{"formula": "bimolecular surface reaction of Al(CH3)2 and RhCl(CO)2 adsorbates to Al(CH3)2Cl and Rh(CO)2 adsorbates on the (111) face of rhodium", "xc": "r2SCAN+rVV10//rev-vdW-DF2", "remark": "the same calculation in rev-vdW-DF2 missed its lab check; the slab's lower magnetic state isn't used", "ETS − EIS, with the reactants adsorbed separately as the initial state [eV]": 0.50}
{"formula": "polar orthorhombic zirconium dioxide", "case": "interstitial Cu", "xc": "HSE06", "shortest Cu–O bond length, q = +3 [angstrom]": 1.79, "shortest Cu–O bond length, q = +2 [angstrom]": 1.85, "shortest Cu–O bond length, q = +1 [angstrom]": 1.88, "shortest Cu–O bond length, q = -1 [angstrom]": 2.01}
{"formula": "tetragonal Mg2Ir5BeB2", "sg": "P4/mbm", "case": "crystal structure from r2SCAN", "xc": "HSE06 + Boltzmann transport with a constant relaxation time", "remark": "the same calculation in r2SCAN missed its lab check on Hall coefficients for a constant mean free path; may not be converged; so anisotropic that a polycrystal's value can lie far from the mean", "ordinary Hall effect (OHE) coefficient in a weak a-axis magnetic field at 295 K (negative for electrons) [×10⁻¹⁰ m³/C]": 1.16, "low-field ordinary Hall coeff. (295 K, B ∥ c, n-type negative) [×10⁻¹⁰ m³/C]": 1.06, "ordinary RH at 295 K (low-field limit, directional average, negative if electron-like) [×10⁻¹⁰ m³/C]": 1.13}
{"formula": "aqueous reaction of water with the SiCN model cluster Si(NH2)3-NHCH3 that breaks the Si–N bond", "case": "pure water, 3 explicit water molecules added, via the associative pathway", "xc": "ωB97M-V/SMD//B3LYP-D4", "remark": "this method missed its lab check; ωB97M-V's Si-N barriers are far below those from measured etch rates", "gas-phase electronic contribution to the activation free energy at 25 °C [kJ/mol]": 44.5, "implicit solvation contribution to the free energy barrier at 25 °C [kJ/mol]": -32.9, "contribution of the zero-point energy change to the free energy of activation at 25 °C [kJ/mol]": 8.5, "thermal enthalpy contribution to the Gibbs free energy of activation at 25 °C [kJ/mol]": -1.1, "−TΔS contribution to ΔG‡ at 25 °C [kJ/mol]": 44.2}
{"formula": "single Li atom on freestanding 1H-phase TaS2 monolayer with two S vacancies on opposite faces at nearest sites", "xc": "RPBE on rev-vdW-DF2 geometries", "remark": "the same calculation in r2SCAN+rVV10 missed its lab check; a lower state that displaces an atom of the sheet isn't counted; a site away from the opening is lower", "E_sheet + E_free atom − E_sheet+atom at the most stable site [eV]": 2.77, "energy relative to an adatom on the pristine sheet at its deepest site [eV]": 0.49}
{"formula": "alpha-aluminum oxide", "sg": "R-3c", "case": "Cu replacing Al, charge state -2, off-center Cu, free-carrier scattering neglected, defect concentration 1×10²⁰ cm⁻³, directionally averaged", "xc": "PBEsol (partly with r2SCAN force constants) + T-matrix and Boltzmann transport", "remark": "the same calculation in r2SCAN missed its lab check on dopants that give free carriers; the defect's scattering is probably a little low; may not be converged in the phonon mesh", "κL (300 K, defect IFC perturbation only) [W/m-K]": 28.4}
{"formula": "elementary step Al(acac)(N(CH3)2)2* → Al(N(CH3)2)2* + acac* over RhAl(110) with mixed Al/Rh termination", "case": "acac: acetylacetonate", "xc": "harmonic transition-state theory on rev-vdW-DF2", "remark": "this method missed its lab check on barriers; the saddle has no imaginary mode on a rigid slab; the barrier may be too low, as DFT didn't follow the whole path; a much lower path may exist", "log10 of the rate constant of the forward reaction in s⁻¹ at 200 °C": 0.4, "log10 of the rate constant of the forward reaction in s⁻¹ at 300 °C": 2.9, "log10 of the rate constant of the forward reaction in s⁻¹ at 400 °C": 4.7, "log10 of the reverse rate coefficient in s⁻¹ per surface site at 300 °C, for unit coverages of the reacting species": 5.0, "log10 of the reaction probability per incident gas molecule at 300 °C": -0.2}
{"formula": "the aqueous cleavage of the B-O bond of B(OH)2-OB(OH)2 (a cluster model of B2O3) by HF2⁻", "case": "3 further explicit waters, etchant at 1 mol/L, associative path", "xc": "ωB97M-V/SMD//B3LYP-D4", "remark": "this method missed its lab check", "Gibbs energy change ΔG for forming the prereaction complex from the separated reactants at 25 °C [kJ/mol]": 7.3, "free energy of TS1 (B–F formation with H transfer) relative to the isolated reactants at 25 °C [kJ/mol]": 47.2, "ΔG(separated reactants → intermediate adduct) at 25 °C [kJ/mol]": 11.0, "ΔG(TS2, B–O cleavage + H transfer) vs. separated reactants at 25 °C [kJ/mol]": 38.8, "Gibbs free energy change from the separated reactants to the product complex at 25 °C [kJ/mol]": -10.5}
{"formula": "bare W(110) versus amorphous Si3N4 with 4.3 NH2 and 4.3 NH per nm²", "case": "initial uptake of methoxo(methyl)bis(methylcyclopentadienyl)hafnium after the inhibitor acetylacetone (enol) (100 Pa; a layer with a one-molecule gap in each cell wherever it stays), precursor at 10 Pa", "xc": "transition-state theory on rev-vdW-DF2//r2SCAN+rVV10 (no better than guessing on published processes)", "remark": "this method missed its lab check on sticking probabilities; first steps on ideal surfaces, not a film's selectivity; one patch of a glass that a learned potential made; the limits are for a further step that takes 1 s or no time; the slab has a lower form; this approach missed its lab check on selectivity; uptake on W(110) may be too low", "minimum log10 ratio of the uptake rate on W(110) to that on Si3N4 at 150 °C": -7.9, "minimum log10 ratio of the uptake rate on W(110) to that on Si3N4 at 250 °C": -8.7, "minimum log10 ratio of the uptake rate on W(110) to that on Si3N4 at 350 °C": -9.3, "upper limit of log10 of the uptake rate on W(110) over that on Si3N4 at 150 °C": 10.3, "upper limit of log10 of the uptake rate on W(110) over that on Si3N4 at 250 °C": 4.3, "upper limit of log10 of the uptake rate on W(110) over that on Si3N4 at 350 °C": 3.9}
{"formula": "hexagonal PdBi", "sg": "P63/mmc", "observed": "a = 4.23, c = 5.69 Å (sobolevskite)", "xc": "r²SCAN", "lattice parameter a [angstrom]": 4.266, "c lattice constant [angstrom]": 5.744}
{"formula": "clean tungsten (110) surface", "case": "reaction MoOF4 → MoOF3* + F*, 1.13 nm² surface unit cell", "xc": "RPBE//r2SCAN+rVV10", "remark": "r2SCAN+rVV10 missed its lab check on barriers; a lower path may exist; other bonds change too", "apparent barrier (transition state vs. separated reactants) [eV]": -2.02}
{"formula": "near-interface regular Hf–O bond, a-HfO2 on a-InGa3Zn2O8", "case": "1.6 Å into the amorphous HfO2 from interface 2, total charge 0, reaction: Hf-O + HF → Hf-F + H-O", "xc": "HISS", "remark": "one path at one site in one model; a doubtful saddle; no saddle lies above both ends; more than one step, with one saddle converged; not checked against measurements", "reverse reaction barrier [eV]": 1.22}
{"formula": "Os–Pb pair (neutral atoms, isolated)", "case": "lowest electronic state found, relative to the separated-atom limit", "xc": "scalar-relativistic MP2", "remark": "not checked against measurements; lacks spin-orbit coupling, which matters here", "energy relative to the separated atoms at R = 1.2 Å [eV]": 151.4, "energy relative to the separated atoms at R = 1.3 Å [eV]": 98.10, "energy relative to the separated atoms at R = 1.4 Å [eV]": 63.30, "energy relative to the separated atoms at R = 1.5 Å [eV]": 40.54, "energy relative to the separated atoms at R = 1.6 Å [eV]": 25.62, "energy relative to the separated atoms at R = 1.8 Å [eV]": 9.647}
{"formula": "aqueous conversion of [In(C4H5NO4)(H2O)3]⁺ (octahedral, singlet, ligand bound by 1 amine N and 2 carboxyl O) to [In(C4H5NO4)(H2O)4]⁺ (capped trigonal prismatic, singlet, ligand bound by 1 amine N and 2 carboxyl O)", "case": "balanced by liquid water; ligand, in any protonation state: L-aspartate", "xc": "r2SCAN-D4/SMD//B3LYP-D4 with no outer waters", "remark": "not checked against measurements", "ΔG° at 25 °C [kJ/mol]": 10.1}
{"formula": "wurtzite-structured ZnO(10-10) with no adsorbates", "case": "reaction SiMe3(NMe2) → SiMe3* + NMe2* (dissociative adsorption), surface cell area 1.34 nm²", "xc": "r2SCAN+rVV10", "remark": "not checked against measurements; a structure isn't fully relaxed; charge probably enters the slab's conduction band, so it's sensitive to the k-mesh and method", "reaction energy from separated reactants to product [eV]": -1.45}
{"formula": "amorphous InGaZnO_x (In/Ga/Zn molar ratio 1/3/2)", "case": "Zn atom (bonded to 4 O; 2.73 Å from the defect) at interstitial H (charge -1; as a hydroxyl; nearest metals Ga at 2.4 Å, Zn at 2.5 Å, Zn at 2.5 Å, Zn at 2.7 Å and Ga at 2.7 Å)", "xc": "r²SCAN", "remark": "not checked against measurements; a learned potential made the glass; metals trap two of the electrons, and in HSE06 such forms are almost never as stable as charge +1; includes a lasting rearrangement of the glass; without the cell's charged background, about 0.2 eV higher per unit of positive charge; with the core hole its sign may differ", "initial-state Zn 1s binding energy relative to the average for zinc in the defect-free film [eV]": 0.34, "ΔEB(Zn 1s, initial state) with respect to the same site in the defect-free cell [eV]": 0.54}
{"formula": "α-AlF3(01-12) decorated with a single added AlF3 unit", "case": "reaction Al* + 3 F* + pyridine(g) → AlF3(py)(g) (py = pyridine) at the added Al atom (originally bonded to 5 F), surface unit cell of 1.92 nm²", "xc": "RPBE//r2SCAN+rVV10", "remark": "not checked against measurements", "overall reaction energy per removed atom [eV]": 0.28}
{"formula": "α-cristobalite SiO2(101) surface with a single-silanol density of 4.9 nm⁻²", "case": "reaction O-Si(nPr)(OMe)2* + H2O → O-Si(nPr)(OH)(OMe)* + MeOH (co-reactant's ligand exchange; following O-H* + Si(nPr)(OMe)3 → O-Si(nPr)(OMe)2* + MeOH; the grafted Si is bonded to one O of the surface), surface cell area 1.63 nm²", "xc": "r2SCAN+rVV10", "remark": "not checked against measurements", "E_ads before reaction (negative = bound) [eV]": -0.75, "reaction energy ΔE, separated reactants → separated products [eV]": 0.13, "energy change from the separated reactants to the separated products, at the energetically preferred site found [eV]": -0.04, "reaction energy to the adsorbed product state, referenced to the separated reactants, before desorption [eV]": -0.50, "desorption energy of the gaseous product [eV]": 0.63}
{"formula": "adsorbed CH3CC on Ru(10-11)", "xc": "rev-vdW-DF2", "Bader net charge Q_ads [e]": -0.64, "work function change upon adsorption at one adsorbate per 0.93 nm² [eV]": -0.42, "top harmonic vibrational frequency of the adsorbed species [cm⁻¹]": 3020}
{"formula": "regular Si-Si bond with added 2 H near the interface of SiO2 on Si(001) (model 2)", "case": "1.9 angstroms inside the silicon from interface 1", "xc": "r²SCAN", "remark": "one site in one model; shallow levels aren't counted; the defect moves or rebonds away from this site", "stable charge q for EV ≤ EF ≤ EC of Si [e]": 0.00}
{"formula": "interfacial H in the coincidence cell of Cu(111) on Ta-terminated trigonal Ta2N(0001)", "case": "one solute atom per 0.72 nm², with Ta2N strained -1.2% and -1.2% to fit a 13:9 surface-cell match at 13.9° rotation", "xc": "r²SCAN", "remark": "not checked against measurements; an idealized interface, with no sites tried inside the Ta2N", "min E_seg vs. interstitial solute in bulk Cu (E_seg < 0: segregation favored) [eV]": -0.50}
{"formula": "wurtzite GaN with Mg on 25% of the cation sites and Hf on 25% of the cation sites", "case": "stress-free, one quasi-random Ga24Mg12Hf12N48 cell", "xc": "PBEsol", "remark": "the same calculation in r2SCAN+rVV10 missed its lab check", "high-frequency dielectric constant perpendicular to the c axis": 6.09, "εzz^∞ (z ∥ c)": 6.37}
{"formula": "an isolated pair of neutral He and Cr atoms", "case": "lowest electronic state found, spin-unrestricted", "xc": "scalar-relativistic r2SCAN", "twice the total spin projection (2S_z) at 0.25 Å": 2, "twice the total spin projection (2S_z) at 0.3 Å": 2, "twice the total spin projection (2S_z) at 0.35 Å": 2, "twice the total spin projection (2S_z) at 0.4 Å": 2, "twice the total spin projection (2S_z) at 0.45 Å": 0.00, "twice the total spin projection (2S_z) at 0.5 Å": 0.00}
{"formula": "solid Ag2(thd)2(PEt3)2", "case": "crystal of discrete molecules packed in P-1, 2 f.u. in the primitive cell", "xc": "rev-vdW-DF2", "average Ag-O bond distance [angstrom]": 2.253, "average Ag-P bond distance [angstrom]": 2.319, "mean Ag-Ag bond length [Å]": 2.883, "shortest intermolecular hydrogen–hydrogen contact distance [angstrom]": 2.15, "shortest intermolecular carbon–carbon contact distance [angstrom]": 3.43, "shortest intermolecular C···H distance [angstrom]": 2.87}